Computed values

calcium silver silicide CaAgSi2 (No. 63) by r2SCAN → absorption of a small sphere in water (400 to 700 nm) 15 μm²/μm³, absorption of a small sphere in water (700 to 1350 nm) 9.9 μm²/μm³
rhodium tin phosphide Rh4Sn3P (No. 6) by r2SCAN → absorption of a small sphere in water (400 to 700 nm) 14 μm²/μm³, absorption of a small sphere in water (700 to 1350 nm) 4.5 μm²/μm³
Y-Zr-Zn compound Y2Zr3Zn2 (No. 160) by r2SCAN → absorption of a small sphere in water (400 to 700 nm) 13 μm²/μm³, absorption of a small sphere in water (700 to 1350 nm) 4.2 μm²/μm³
Zr2CS (No. 160) by r2SCAN → absorption of a small sphere in water (400 to 700 nm) 16 μm²/μm³, absorption of a small sphere in water (700 to 1350 nm) 5.6 μm²/μm³
Ti-Nb compound TiNb2 (No. 139) by r2SCAN → absorption of a small sphere in water (400 to 700 nm) 15 μm²/μm³, absorption of a small sphere in water (700 to 1350 nm) 3.6 μm²/μm³
Mg5NbIr6 (Immm) by r2SCAN → absorption of a small sphere in water (400 to 700 nm) 14 μm²/μm³, absorption of a small sphere in water (700 to 1350 nm) 6.3 μm²/μm³
calcium copper germanide Ca2CuGe6 (No. 38) by r2SCAN → absorption of a small sphere in water (400 to 700 nm) 16 μm²/μm³, absorption of a small sphere in water (700 to 1350 nm) 3.1 μm²/μm³
MoCrNi2 (I4/mmm) by r2SCAN → absorption of a small sphere in water (400 to 700 nm) 8.5 μm²/μm³, absorption of a small sphere in water (700 to 1350 nm) 3.1 μm²/μm³
scandium magnesium sulfide Sc2MgS (No. 166) by r2SCAN → absorption of a small sphere in water (400 to 700 nm) 23 μm²/μm³, absorption of a small sphere in water (700 to 1350 nm) 7.6 μm²/μm³
Hf2MoZn2 (Cmmm) by r2SCAN → absorption of a small sphere in water (400 to 700 nm) 13 μm²/μm³, absorption of a small sphere in water (700 to 1350 nm) 6.5 μm²/μm³
PdCd2Ga (P63/mmc) by r2SCAN → absorption of a small sphere in water (400 to 700 nm) 13 μm²/μm³, absorption of a small sphere in water (700 to 1350 nm) 4.1 μm²/μm³
La-Ag-Zn compound La2Ag2Zn3 (No. 12) by r2SCAN → absorption of a small sphere in water (400 to 700 nm) 22 μm²/μm³, absorption of a small sphere in water (700 to 1350 nm) 4.2 μm²/μm³
La2Ir4SnAs3 (P-4m2) by r2SCAN → absorption of a small sphere in water (400 to 700 nm) 14 μm²/μm³, absorption of a small sphere in water (700 to 1350 nm) 5.9 μm²/μm³
CuAsSe (No. 62) by r2SCAN → absorption of a small sphere in water (400 to 700 nm) 11 μm²/μm³, absorption of a small sphere in water (700 to 1350 nm) 4.3 μm²/μm³
Dy-Rh-In compound Dy4RhIn (No. 216) by r2SCAN → absorption of a small sphere in water (400 to 700 nm) 15 μm²/μm³, absorption of a small sphere in water (700 to 1350 nm) 5.8 μm²/μm³
Y2Rh6SiB (No. 225) by r2SCAN → absorption of a small sphere in water (400 to 700 nm) 14 μm²/μm³, absorption of a small sphere in water (700 to 1350 nm) 2.4 μm²/μm³